Calculated properties

cubic ThN(110) on a cubic Nb3Al2C(110) substrate, fit 2; r2SCAN+rVV10; work of separation 3.28 J/m²; shortest distance across 1.91 Å; contact potential -1.37 eV
Fm-3m NaBr(110) on I-42d CuInSe2(110); r2SCAN+rVV10 with HSE06 band edges; valence offset (film less substrate) -2.46 eV; conduction offset (film less substrate) 2.14 eV